1. dissociative attachment process e + GaCl<sub>3</sub>(AsH<sub>3</sub>) → Cl⁻ + GaCl<sub>2</sub>(AsH<sub>3</sub>) in the gas phase: PBE0-D3(BJ)//ωB97X-D3(BJ) (remark: not checked against measurements) reaction threshold energy from thermochemistry at 0 K 0.73 eV
2. C2H2 adsorbed on Rh(111) precovered with 6.0 CO per nm², 1.01 nm² cell: rev-vdW-DF2 (remark: this method missed its lab check on clean surfaces) adsorption energy (negative values indicate binding) -2.83 eV, ΔE<sub>ads</sub> relative to the clean surface (positive = weaker adsorption) 0.03 eV